Formula; Symmetry; System; Functional; Remark; Result
B4P3As; I-42m; -2% uniaxial strain along [001]; GGA-PBEsol; -; wavenumber of the lowest-lying optical phonon at the Brillouin zone centre (negative if imaginary) 251.1 cm-1
Al2CoRh2FeMn2; P-4m2, tetragonal; -; PET-OMat-S (machine-learned potential); -; bulk modulus K 158 GPa
trichromium silicide; Fm-3m, cubic; -; r²SCAN; doubtful; bulk modulus K 120 GPa
CoHf2Si2; C2/m, monoclinic; -; r²SCAN; -; DOS within ~0.2 eV of EF 0.599 states/eV per atom
NbNO2F6; C2/m, monoclinic; at 1 GPa; r2SCAN+D3(BJ); doubtful; "lattice constant a 8.725 Å; b lattice parameter 5.882 Å; unit cell dimension c 4.910 Å; average nearest-neighbor distance ⟨dNN⟩ 1.671 Å; maximum first-shell bond length around fluorine 1.909 Å; dilatation ΔV/V -4.551 %"
WNb2HfC4; R3m, rhombohedral; -; HSE12s; -; cell volume per atom 11 Å³/atom
TaGaSrO5; C2/c, monoclinic; -; B1WC; -; calculated smallest direct gap 5.051 eV
Sc4AuCu2Zn; R-3m; -; HSE; -; "C33 172.9 GPa; C44 42.68 GPa; Poisson's ratio (Voigt–Reuss–Hill average) 0.276; speed of sound (longitudinal, polycrystalline) 4.904 km s⁻¹; polycrystalline transverse sound velocity 2.728 km s⁻¹; elastic Debye temperature θD 342.9 K"
Cu3Pd5; P4/mmm, tetragonal; under +2.25% shear between [100] and [001]; OFR2; -; DOS within ~0.2 eV of EF 1.101 states/eV per atom
BaLaNO; R3m; -0.8% biaxial strain in the (0001) plane; HSE; -; calculated VBM–CBM gap 1.9 eV
NbRh; P2/m; -; BEEF-vdW; doubtful: it includes the strain energy of another functional's geometry; enthalpy of formation -0.4 eV/atom
ZnPd6Ta; P4/mmm, tetragonal; at 9 GPa; LDA; doubtful; DOS within ~0.2 eV of EF 0.419 states/eV per atom
ordered Hg0.4Cd0.6Te; R3m, rhombohedral; -; HSE; -; calculated VBM–CBM gap 0.7 eV
Sc4C2SbAs; P-6m2, hexagonal; -1% isotropic strain within the (11-20) plane; GGA-PBEsol; -; "DOS within ~0.2 eV of EF 0.287 states/eV per atom; E_strained − E_unstrained 2.202 meV per atom; average in-plane normal stress (+ tensile, − compressive) -2.037 GPa"
In5N2PAs2; R3m, rhombohedral; -; rSCAN; -; DOS within ~0.2 eV of EF 0.077 states/eV per atom
PdV5; P4/mmm, tetragonal; -; r2SCAN+rVV10; -; calculated VBM–CBM gap 0.0 eV